DFT results

According to PBEsol ΔSCF on r2SCAN geometries, N on O's site next to a vacancy of O in α-SnO (P4/nmm) (charge -1, atom: Sn with 1 N at 2.15 Å and 2 O at 2.27 to 2.32 Å, 2.2 Å from the defect) (remark: such values missed their lab check, which had only other elements) has a core-level Sn 3d binding-energy shift (relative to the perfect crystal) of -0.75 eV.